Calculated properties

We ran RPBE//rev-vdW-DF2 on the reaction Ru(EtCp)2* → Ru(EtCp)* + (EtCp)* on Ru(10-15) precovered with 11.8 H per nm² (A = 1.69 nm²) and found that its energy of the transition state relative to the gas-phase reactant is 2.06 eV and its energy of the transition state less that on the clean surface, both relative to the gas is 1.77 eV.
When the reaction MoH2Cp2* → MoH2(Cp)* + (Cp)* on Mo(110) precovered with 10.3 CO per nm² (A = 1.75 nm²) is calculated with rev-vdW-DF2 (remark: this method missed its lab check on clean surfaces' barriers; the saddle has no imaginary mode on a rigid slab; any barrier to entering the layer is left out), the energy of the transition state relative to the gas-phase reactant is -1.65 eV.